Computed values

Compound; Space group; Case; Method; Remark; Isotropic ¹⁷⁷Hf hyperfine coupling a [MHz]; Axial ¹⁷⁷Hf hyperfine coupling b (A∥ = a + 2b) [MHz]
monoclinic HfO2; P21/c; Nb on Hf's site next to Si on Hf's site, charge -1, spin 1, about C1 symmetry, nucleus: Hf with 7 O at 2.04 to 2.27 Å, 3.3 Å from the atom with the most spin; DD-PBE0 on HSE06 geometries; "hardly checked against measurements for such a metal; the isotropic part lacks core polarization"; 3.97; -0.16